- Ga2Al2P3Sb (space group P3m1): GFN1-xTB (tight binding) volume 23 Å3/atom